| Compound | Symmetry | Functional | Remark | Enthalpy of formation [eV/atom] |
|---|---|---|---|---|
| NiMnSrGe2 | I-4m2 | HSE06 | doubtful: it includes the strain energy of another functional's geometry | -0.4 |
| GaAu2Zr | Fm-3m | HSE06 | doubtful: it includes the strain energy of another functional's geometry | -0.5 |